{"compound": "trigonal Pb3P2Se6", "space_group": "P-3", "system": "-2% [1-100] uniaxial strain", "method": "DFT-PBEsol", "calculated band gap [eV]": 0.53}